## a-Ge30Se30Te29Sn11
r2SCAN+rVV10 results
remark: a learned potential made the glass
volumetric mass density: 5.201 g/cc
modulus of elasticity: 23.9 GPa
average coordination number: 2.82
average nearest-neighbor bond length: 2.623 Å
ΔE_form: -0.115 eV per atom

## a-As60Te40
r2SCAN+D3 results
remark: a learned potential made the glass
calculated band gap Eg excluding band-tail states: 1.02 eV

## a-Hf0.74La0.26O1.2N0.44
r2SCAN with HSE06's shift results
remark: a learned potential made the glass
calculated E_Tauc: 3.67 eV
refractive index (633 nm): 2.282

## a-Si0.55Al0.32La0.13O1.43N0.23
r2SCAN with HSE06's shift results
remark: a learned potential made the glass
refractive index (633 nm): 1.699

## Mo45B37W18 amorphous alloy
DFT (r2SCAN) results
remark: a learned potential made the glass
volumetric mass density: 10.80 g/cc
average coordination number: 11.5
average nearest-neighbor bond length: 2.602 Å
ΔE_form: -0.0276 eV per atom

## amorphous Hf35Si34Ta31 oxide
DFT (r2SCAN) results
remark: a learned potential made the glass
dielectric constant κ (static): 10.5

## a-Al2O3-HfO2-Sc2O3-Ta2O5 (molar ratio 28.8:48.5:12.1:10.6)
DFT (r2SCAN) results
remark: a learned potential made the glass
dielectric constant κ (static): 15.7

## amorphous Al69Nb17Sc14 oxide
r2SCAN+rVV10 results
remark: a learned potential made the glass
volumetric mass density: 3.734 g/cc
modulus of elasticity: 146 GPa
mean cationic coordination number ⟨CN⟩: 5.06
average nearest-neighbor bond length: 1.904 Å
ΔE_form: -3.22 eV per atom

## a-Si0.8Ca0.2O0.83N0.65
r2SCAN with HSE06's shift results
remark: a learned potential made the glass
calculated E_Tauc: 5.25 eV
refractive index (633 nm): 1.776

## a-Hf0.54Si0.33Al0.13O1.48N0.3
r2SCAN with HSE06's shift results
remark: a learned potential made the glass
calculated E_Tauc: 4.47 eV
refractive index (633 nm): 1.968

## amorphous Zr64La18Y11Al7 oxide
r2SCAN+rVV10 results
remark: a learned potential made the glass
volumetric mass density: 5.486 g/cc
modulus of elasticity: 123 GPa
mean cationic coordination number ⟨CN⟩: 6.46
average nearest-neighbor bond length: 2.212 Å
ΔE_form: -3.68 eV per atom

## amorphous Hf35La25Y25Ti15 oxide
r2SCAN+rVV10 results
remark: a learned potential made the glass
volumetric mass density: 6.827 g/cc
modulus of elasticity: 119 GPa
mean cationic coordination number ⟨CN⟩: 6.48
average nearest-neighbor bond length: 2.243 Å
ΔE_form: -3.74 eV per atom

## a-Hf0.77Zr0.17Si0.06O1.5N0.33
r2SCAN+rVV10 results
remark: a learned potential made the glass
volumetric mass density: 8.651 g/cc
modulus of elasticity: 155 GPa
mean cationic coordination number ⟨CN⟩: 6.12
average nearest-neighbor bond length: 2.102 Å
ΔE_form: -3.28 eV per atom

## a-Si48Se32As20
DFT (r2SCAN) results
remark: a learned potential made the glass
dielectric constant κ (static): 8.92

## a-HfO2-Ta2O5-SiO2 (molar ratio 63.6:15.6:20.8)
DFT (r2SCAN) results
remark: a learned potential made the glass
dielectric constant κ (static): 14.2

## a-Se58Te20Sb17Ge5
r2SCAN+rVV10 results
remark: a learned potential made the glass
volumetric mass density: 4.982 g/cc
modulus of elasticity: 18.0 GPa
average nearest-neighbor bond length: 2.586 Å
ΔE_form: -0.0610 eV per atom